First-principles data

amorphous-phase InGaZnO4, Ga atom (bonded to 4 O; 3.86 Å from the defect) at an O vacancy (charge +2; the missing O was bonded to 1 Ga and 2 Zn; nearest metals Zn at 1.9 Å, Ga at 2.1 Å, Zn at 2.6 Å, Zn at 2.8 Å and Zn at 3.3 Å)
functional: LAK on r2SCAN geometries
remark: such values missed their lab check; a learned potential made the glass
gallium-71 quadrupolar coupling C_Q: -24.7 MHz

F_O in amorphous In-Ga oxide (In:Ga = 2:1), charge +1, as a fluoride ion, with F bonded to Ga at 1.97 Å, In at 2.20 Å, In at 2.29 Å
functional: r²SCAN
remark: a learned potential made the glass
harmonic wavenumber of the highest localised defect vibration (host immobilised): 399 cm⁻¹
atoms-in-molecules (AIM) charge on that fluorine atom: -0.79 e

stepped silicon (001)-(2×1) surface, rebonded SB edge structure, all other surface sites capped by H, reaction P(SiH3)3(g) → P(SiH3)2* + SiH3* (dissociative adsorption) at two neighbouring rebonded atoms at a step's foot (bare Si and bare Si), 4.73 nm² cell
functional: r2SCAN+rVV10
remark: this method missed its lab check on barriers
forward reaction barrier from the adsorbed state: 0.09 eV
transition-state energy relative to the separated reactants: -1.43 eV
Ea,rev: 1.44 eV

surface step NH2(ads) → NH(ads) + H(ads) on CsCl-structured RuSi(110) with mixed Ru/Si termination
functional: optB88-vdW//rev-vdW-DF2
remark: the same calculation in rev-vdW-DF2 missed its lab check
Ea from the adsorbed reactant: 1.09 eV

amorphous SiO2 film surface with an areal OH density of 4.1/nm², reaction [C2H2N3]* + HfCl4 → Cl* + [C2H2N3]HfCl3 at a full inhibitor layer of 1,2,4-triazole (bound by triazole + OH* → C2H2N3* + H2O; 3.4 per nm²), 1.45 nm² cell, gas at 10 Pa
functional: transition-state theory on HSE06-D3(BJ)//r2SCAN+rVV10
remark: not checked against measurements; one patch of a glass that a learned potential made; the slab has a lower form; with estimated vibrations
Ea for desorption of the gaseous product (Arrhenius, 250 °C): 1.00 eV
log10 of the desorption rate constant of the gaseous product in s⁻¹ at 250 °C: 9.5

an isolated pair of neutral Fe and Ag atoms, lowest electronic state found, the interaction energy over the bare nuclei's repulsion
functional: scalar-relativistic r2SCAN
remark: not checked against measurements
screening function φ(1.3 Å): 0.00252
screening function φ(1.4 Å): 0.00176
screening function φ(1.5 Å): 0.00117
screening function φ(1.6 Å): 0.000755
screening function φ(1.8 Å): 0.000255
screening function φ(2 Å): -1.21e-06

amorphous TiO2 with 4.1 OH per nm², reaction MoCl5 → MoCl4* + Cl* at a full inhibitor layer of 3-hexyne (bound by hexyne + H* → C6H11*; 2.7 per nm²), less one molecule per cell,, 1.46 nm² cell, gas at 10 Pa
functional: transition-state theory on rev-vdW-DF2//r2SCAN+rVV10
remark: not checked against measurements; an unconfirmed saddle; one patch of a glass that a learned potential made; with estimated vibrations
log10(k/s⁻¹) from the adsorbed state at 400 °C: 8.2

the gas-phase dissociation IrCp(PH3)⁻ → Ir(PH3) + Cp⁻
functional: ωB97M-V//ωB97X-D3(BJ)
remark: not checked against measurements
dissociation energy (T = 0 K): 2.32 eV

bare (110) face of tungsten, reaction Zr(NMe2)4 → C8H23N4Zr* + H* (by C-H scission; Zr(NMe2)4 = tetrakis(dimethylamido)zirconium) at a full inhibitor layer of bis(dimethylamino)dimethylsilane (bound by SiMe2(NMe2)2 → SiC4H12N* + C2H6N*; 1.3 per nm²), less one molecule per cell,, 1.48 nm² cell, gas at 10 Pa
functional: transition-state theory on r2SCAN+rVV10
remark: not checked against measurements; its electronic state is in doubt; with estimated vibrations
log10(r_net / s⁻¹) per site at 150 °C, competing reactions neglected: 4.2
log10(r_net / s⁻¹) per site at 250 °C, competing reactions neglected: 4.1
log10(r_net / s⁻¹) per site at 350 °C, competing reactions neglected: 4.1

CH3CN adsorbed on the N/Ti-terminated TiN(100) surface
functional: detailed balance with unit sticking on r2SCAN+rVV10//rev-vdW-DF2
remark: the same calculation in rev-vdW-DF2 missed its lab check on binding energies
log10 k_des(200 °C) in s⁻¹: 7.9
log10 k_des(300 °C) in s⁻¹: 9.1
log10 k_des(400 °C) in s⁻¹: 9.9

CoCl2 (10-14) surface, top Co atom (originally bonded to 5 Cl) carrying 1 en (en = ethylenediamine), 1.49 nm² cell
functional: r2SCAN+rVV10
QTAIM charge of the Co atom: 1.23 e
total ligand charge from Bader analysis: 0.22 e
outward displacement of the Co atom: 0.20 Å
shortest surface bond of the Co atom: 2.34 Å
number of surface atoms still bonded to the Co atom: 5

Pd on Pt's site beside a vacancy of Se in free-standing monolayer 1T-PtSe2
functional: rev-vdW-DF2
remark: such values missed their lab check
transition level ε(2−/−) measured from the VBM: 2.12 eV
transition level ε(2−/−) measured down from the CBM: -0.81 eV
defect level ε(-1/-2) with respect to the vacuum level: -3.75 eV